[r2SCAN+rVV10] bare W(110) slab, reaction HfI4 → HfI4* (between the inhibitors) at a full inhibitor layer of bis(dimethylamino)dimethylsilane (bound by SiMe2(NMe2)2 → SiC4H12N* + C2H6N*; 1.3 per nm²), supercell area of 1.48 nm² (remark: not checked against measurements; the inhibitors move aside, over an unknown barrier; the top may be a constrained point on the way into the layer): transition-state energy referenced to the reactants at infinite separation = 0.39 eV, energy barrier with respect to the adsorbed state = 0.97 eV
[PBEsol on r2SCAN geometries] Ta4N5 (I4/m): formation energy from the elements = -1.26 eV atom⁻¹
[r2SCAN meta-GGA] substitutional hydrogen on an oxygen site, H_O, in amorphous indium gallium zinc oxide (In:Ga:Zn = 3:2:1), q = -1, H–Ga = 1.59 and 1.96 Å, nearest O at 2.49 Å from H (remark: a learned potential made the glass; this method's wavenumbers just missed their lab check): highest harmonic vibrational frequency of H = 1736 cm⁻¹, QB(H) = -0.48 e
[r2SCAN+rVV10] wurtzite-type AlN with scandium substituted on 33.3% of the cation sites, stress-free, Al32Sc16N48 SQS supercell, one configuration: unit-cell volume per cation site = 23.01 Å3, c/a ratio = 1.532, average internal structural parameter u = 0.3949
[r2SCAN+rVV10] β-ZrF4(100) + 1 ZrF4 unit, added Zr atom (originally bonded to 6 F) carrying 3 Cl (the surface has 3 F fewer), cell area 1.54 nm²: q_Bader(Zr) = 2.62 e, total Bader charge on the ligands = -1.77 e, Zr atom outward displacement = 0.18 Å, shortest bond length between the Zr atom and the surface = 2.06 Å, residual coordination number of the Zr atom to the surface = 3
[PBEsol ΔSCF on r2SCAN+rVV10 geometries] bare AlN (10-10) substrate, surface Al atom (bonded to 3 N, and to C of the adsorbate; level with the adsorbate-free surface's top heavy atom) beside intact adsorbed AlMe2Cl, adsorbed at an areal density of 1.08/nm² (remark: its lab check passed, but had no case like this; at best metastable, as a reacted form is lower): ΔEB(Al 2p3/2) relative to the substrate line = 0.72 eV
[RPBE//r2SCAN+rVV10] Si0.5Ge0.5(100) with Si–OH and Ge–H on every dimer, alternating between the two sides of the row, etch step (*Ge)(*GeH)(*Si)Si(OH) + HBr(g) → (*Ge)(*GeH)(*Si)SiBr + H2O(g) (HBr replacing OH), reacting Si initially bonded to O (1.66 Å), Si (2.36 Å), Ge (2.40 Å) and Ge (2.47 Å), breaking the 1.66 Å bond, cell area 1.22 nm² (remark: r2SCAN+rVV10 missed its lab check on barriers; one random arrangement of the alloy): reaction barrier measured from the adsorbed initial state = 0.82 eV, ΔE‡ measured from the separated reactants = 0.70 eV, energy barrier for the back reaction from the adsorbed product complex = 0.84 eV
[r2SCAN meta-GGA] InP (F-43m) with Cd on 6.25% of the In sites (1.2×10²¹ cm⁻³), periodic array of neutral dopants, at the undoped r2SCAN+rVV10 lattice, no spin-orbit coupling (remark: not checked against measurements): Fermi level position below the VBM in a rigid-band model of the undoped host with the same number of holes = 0.273 eV, Fermi-level DOS of the undoped crystal in the rigid-band approximation (RBA) at the same hole density p = 7.1e+21 per eV per cm³